Computed values

Within r²SCANh, GaNbO4 (space group C2/m) is found to have a total magnetic moment per atom of 0.00 μB per atom.
AgC₃O₃N₂H₃S (space group No. 14) was studied in r²SCAN+D4, where its total magnetic moment per atom equals 0.00 μB per atom.